Calculated properties

Formula & Symmetry & measured & Theory & Remark & Formation energy [eV/atom] \\
\hline
Mg3Ir2RhSi3 & P-62m & - & DFT-LDA & - & -0.56 \\
ScVO4 & Cmcm & - & DFT (PBEsol) & - & -2.95 \\
AgPt3Cu2Al2 & Fmmm & - & PET-MAD-S 1.6 (machine-learned potential) & - & -0.56 \\
orthorhombic Sc4BSe3 & Cmmm & - & hybrid DFT (HSE06) & - & -1.55 \\
SrCaFe4Ge4 & Cmmm & - & PET-OMat-S (machine-learned potential) & - & -0.29 \\
rhombohedral Zn5STe4 & R3m & - & r²SCAN-L & doubtful: it includes the strain energy of another functional's geometry & -0.58 \\
monoclinic Ba2SnF8 & C2/m & - & DFT (PBEsol) & - & -3.30 \\
orthorhombic Ag2AlF5 & Immm & - & PET-MAD-S 1.6 (machine-learned potential) & - & -2.56 \\
monoclinic NiC2N2S2 & C2/m & formation enthalpy 22.8 kcal/mol (298 K) & r²SCAN+rVV10 & - & 0.05 \\
triclinic Al6AsP3Sb2 & P1 & - & DFT (PBEsol) & - & -0.37 \\
monoclinic CsKH4N2 & Pm & - & DFT (PBEsol) & - & -0.38 \\
orthorhombic Ga2Se2Te & Immm & - & PET-OMAD-S (machine-learned potential) & - & -0.29 \\
HfW2VC4 & P4/mmm & - & hybrid DFT (HSE06) & doubtful: it includes the strain energy of another functional's geometry & -0.23 \\
orthorhombic ScZr4In & Cmmm & - & DFT (PBEsol) & - & -0.19 \\
rhombohedral Ga3Al2N3P2 & R3m & - & DFT (r2SCAN) & - & -0.56 \\
triclinic SbClBr2 & P1 & - & SOGGA11 & doubtful: it includes the strain energy of another functional's geometry & -0.49 \\
ScV3Ru4 & P4/mmm & - & MACE-MPA-0 (machine-learned potential) & - & -0.36 \\
C2GeSi7 & Imm2 & - & rev-vdW-DF2 & - & 0.30 \\
tetragonal Ca2HFCl2 & P-4m2 & - & optPBE-vdW & - & -2.57 \\
monoclinic HfZr2S4Se2 & Cm & - & DFT-LDA & - & -1.59 \\
orthorhombic W3Mo & Cmmm & - & hybrid DFT (HSE06) & doubtful: it includes the strain energy of another functional's geometry & 0.00 \\
monoclinic Sc4TiVPd6 & C2/m & - & DFT (PBEsol) & - & -0.67 \\
In3AlP2As2 & C2 & - & hybrid DFT (HSE06) & - & -0.43 \\
trigonal Rb6Te2SeS & P3 & - & optB86b-vdW & doubtful: it includes the strain energy of another functional's geometry & -1.06 \\
hexagonal TiMoS2Se2 & P-6m2 & - & vdW-DF3-opt2 & - & -1.02 \\
trigonal K2PbF6 & P-3m1 & - & hybrid DFT (HSE06) & - & -2.47 \\
HfZr4WN6 & P3m1 & - & DFT (PBEsol) & - & -1.56 \\
tetragonal Li2GaF5 & P4/mmm & - & r²SCAN+SOC & - & -2.72 \\
monoclinic Y2AuZn & Pm & - & DFT (r2SCAN) & - & -0.67 \\
Sn2PbSi5 & Cmm2 & - & hybrid DFT (HSE06) & doubtful: it includes the strain energy of another functional's geometry & 0.24 \\
monoclinic K2CaSnGeS4 & Cm & - & AM05 & - & -1.15 \\
ScSi2 & Cmcm & - & MS0 & - & -0.33 \\